Computed values

α-cristobalite SiO2(101) with single silanols (one OH per surface Si) at 4.9 per nm², reaction O-VO(OiPr)2* + H → O-VO(OiPr)(OCMe2)* + H2 (hydrogen abstraction by a radical; following O-H* + VO(OiPr)3 → O-VO(OiPr)2* + iPrOH; the grafted V is bonded to one O of the surface), 1.63 nm² cell; rev-vdW-DF2//r2SCAN+rVV10 (remark: not checked against measurements); activation barrier (from the adsorbed state): -0.03 eV; transition-state energy (relative to the separated reactants): -0.09 eV; reverse barrier (from the adsorbed products): 1.14 eV; overall barrier (largest rise from any state to a later one, desorption included): 0.05 eV
Ge(001)-(2×1)-H surface, reaction CH3(g) + H* → CH4(g) (abstraction by a radical) at a surface Ge atom, 2.56 nm² cell; r2SCAN+rVV10 (remark: this method missed its lab check on barriers); activation barrier (from the adsorbed state): 0.05 eV; transition-state energy (relative to the separated reactants): -0.08 eV; reverse barrier (from the adsorbed products): 1.54 eV; overall barrier (largest rise from any state to a later one, desorption included): 0.12 eV
dimerized Si(100)-(2×1) with one terminal Si-Cl bond per dimer atom, etch step Cl2(g) → Cl (on a further Si) + Cl (on a further Si and its neighbour Si), with the surface's Si-Si parted (the first reaction of Cl2 near the C-Si dimer bond of (*Si)2(*SiCl)CCl; C in place of the reacting Si atom), 1.18 nm² cell; HSE06-D3(BJ)//r2SCAN+rVV10 (remark: r2SCAN+rVV10 missed its lab check on barriers; a higher saddle may lie on the way; a lower path may exist; another bond may react more easily); activation barrier (from the adsorbed state): 0.75 eV; transition-state energy (relative to the separated reactants): 0.56 eV; reverse barrier: 1.92 eV; overall barrier (largest rise from any state to a later one): 0.75 eV
β-Si3N4(0001) with 6.0 NH2 and 6.0 NH per nm², reaction N-SiH2Cl* + N → N-SiHCl* + NH (hydrogen abstraction by a radical; following N-H* + SiH2Cl2 → N-SiH2Cl* + HCl; the grafted Si is bonded to one NH of the surface), 1.50 nm² cell; rev-vdW-DF2//r2SCAN+rVV10 (remark: not checked against measurements); activation barrier (from the adsorbed state): 0.28 eV; transition-state energy (relative to the separated reactants): 0.15 eV; reverse barrier (from the adsorbed products): 0.18 eV; overall barrier (largest rise from any state to a later one, desorption included): 0.34 eV